DFT results

crystal, space group, case, theory, remark, surface energy [J/m²]
InSc2S, R3m, "(11-20) surface plane, 8.8 Å slab", MACE-MPA-0 (machine-learned potential), -, 0.95
AgHfGe2, P4/nmm, "(101) surface plane, 7.1 Å slab", r²SCAN+rVV10, -, 1.75
Bi2Te2Se, P21/m, "(010) surface, 8.7 Å film", HSE06 hybrid DFT, -, 0.15
Al3ZnLa3Si2, P-62m, "(10-10) surface plane, 6.2 Å slab", HISS, doubtful: it includes the strain energy of another functional's geometry, 1.06
YbPtSb, F-43m, "(110) surface, 6.9 Å film", SOGGA, doubtful: it includes the strain energy of another functional's geometry, 0.97
ZnRhFeTa, F-43m, "(110) surface plane, 10.6 Å slab", MACE-MPA-0 (machine-learned potential), -, 2.15
AuCsTe2Se, C2/c, "(110) surface plane, 11.6 Å slab", HSE06 hybrid DFT, -, 0.24
Zn5Pd, P-62m, "(10-10) surface plane, 4.1 Å slab", r2SCAN meta-GGA, -, 1.17